[PET-OMAD-S (machine-learned potential)] trigonal In2GaAl3N6 [P31m]: formation energy per atom = -0.79 eV/atom
[PBE] AuCuSb2, (10-10) film, about 11 Å thick, with In for the outermost Sb (remark: doubtful): density of states N(E) averaged over approximately E_F ± 0.2 eV = 0.394 states/eV per atom
[HSE06@PBE] trigonal In3P2As [P3m1], (11-20)-oriented surface, slab thickness = 8.4 Å: ionisation energy = 5.49 eV
[rev-vdW-DF2] alpha-wolfram, (110)-oriented surface, slab thickness = 11.2 Å: density of states N(E) averaged over approximately E_F ± 0.2 eV = 0.675 states/eV per atom
[PBEsol] monoclinic ordered In0.125Ga0.125Al0.75P0.75As0.25 [Cm]: density = 3.281 g/cm3, average nearest-neighbor distance = 2.384 angstrom, lattice constant a = 25.80 angstrom, b lattice parameter = 3.936 angstrom, cell length c = 6.825 angstrom, angle between the a and c axes of the conventional cell = 95.10 deg
[PBE] orthorhombic ordered WSi1.5Ge0.5 [Amm2], (010)-oriented surface, slab thickness = 4.6 Å: work function φ = 4.64 eV
[r2SCAN] trigonal TiMoN2 [P3m1]: near-E_F spin polarization = -8.58 %
[SCAN] orthorhombic ordered LuAl0.5Ga0.5B4 [Amm2] (remark: doubtful: it includes the strain energy of another functional's geometry): formation energy per atom = -0.41 eV/atom